SiH3(NEt2) adsorbed on amorphous HfO2 with 6.7 OH per nm², associative (non-dissociative) adsorption at 0.84 nm⁻² by ωB97M-V//r²SCAN+rVV10 (remark: not checked against measurements; one small patch, and a learned potential made the glass) → adsorption energy, negative when adsorption is favourable -1.29 eV
gas-phase dissociation Ru(dmbd)(CO)3⁺ → Ru(dmbd)(CO)2 + CO⁺, dmbd: 2,3-dimethylbutadiene by ωB97M-V//ωB97X-D3(BJ) (remark: not checked against measurements) → dissociation energy at 0 K 8.54 eV
silicon (100) surface in the 2×1 reconstruction with one bromine atom at each end of every dimer, etch step (*Si)2(*SiBr)SiBr + H2O(g) → (*Si)2SiBr(OH) + *SiHBr (H2O breaking the Si-Si dimer bond), 1.18 nm² supercell by HSE06-D3(BJ)//r²SCAN+rVV10 (remark: not checked against measurements) → ΔE_ads prior to reaction (< 0 when bound) -0.17 eV, E_rxn (product minus isolated reactants) 0.22 eV
aqueous etch step in which HF and H₃O⁺ together break the Si-O bond of the Al-silicate cluster Si(OH)₃-OAl(OH)₂(H₂O), 3 extra explicit H2O, [preassociated etchant] = 1 M, associative mechanism by r²SCAN-D4/SMD//B3LYP-D4 (remark: this method missed its lab check; includes the metal's uptake of water; the metal may hold too few waters; forms with a further bridge, which can be much lower, were left out) → complexation free energy at 25 °C (reactant complex minus separated reactants) -48.4 kJ mol⁻¹, Gibbs energy of activation Δ‡G for TS1 measured from the isolated reactants (formation of the Si-F bond, 25 °C) -6.2 kJ mol⁻¹, G(first intermediate, adduct) − G(separated reactants) at 25 °C -11.6 kJ mol⁻¹, Gibbs free energy of the second transition state (H transfer) relative to the separated reactants at 25 °C 5.0 kJ mol⁻¹, relative Gibbs energy of the adduct INT2 (25 °C, separated reactants as zero) -21.6 kJ mol⁻¹, Gibbs free energy change from the isolated reactants to transition state 3 (silicon–oxygen bond scission) at 25 °C -9.5 kJ mol⁻¹
CH₃C(C)OH* dissociation to CH₂C(C)OH* + H* at the (111) surface of copper by harmonic transition-state theory on r²SCAN+rVV10//rev-vdW-DF2 (remark: the same calculation in rev-vdW-DF2 missed its lab check on barriers) → log₁₀ of the forward rate constant kf (s⁻¹) at 200 °C -3.2, log₁₀ of the forward rate constant kf (s⁻¹) at 300 °C -0.4, log₁₀ of the forward rate constant kf (s⁻¹) at 400 °C 1.5, log₁₀(k_−1/s⁻¹), reverse step, per site with θ = 1 for each reacting adsorbate, T = 300 °C 7.6
1 ML H(fcc)/Ru(0001), reaction HfCl4 → HfCl3* + Cl*, 1.01 nm² surface unit cell by r²SCAN+rVV10 → transition-state Bader charge of the reacting Ru atom 0.24 e, transition-state Bader charge of the reacting Hf atom 2.30 e, transition-state Bader charge of the reacting Cl atom -0.51 e
β-Si₃N₄(0001) surface terminated with 6.0 NH₂ and 6.0 NH per nm², loss peak (mostly the wag of NH2 bonded to two Si) in the infrared difference spectrum (after less before, reacting groups only, field normal to the surface, 20 cm-1 line width) of the step N-MoF5* + NH3 → N-MoF4(NH2)* + HF (earlier: MoF6 binds at N-H and loses F as HF; one surface proton had also moved), 1.5 nm² supercell by r²SCAN+rVV10 (remark: such values missed their lab check in r2SCAN+rVV10; the product may have lower forms) → harm. freq. 1259 1/cm
RuAl(110) with 4.0 Br per nm² on its terrace, etch step *AlBr + *Br → AlBr2(g) (the Al is an adatom, and takes Br from the terrace), surface unit cell of 1.00 nm² by RPBE//r²SCAN+rVV10 (remark: not checked against measurements; its electronic state is in doubt; other bonds change too; r2SCAN+rVV10's magnetism here may be an artefact; the open-shell product is less sure; the saddle may be that of another motion) → overall energy barrier, desorption included (largest energy rise from any state to any later state) 2.91 eV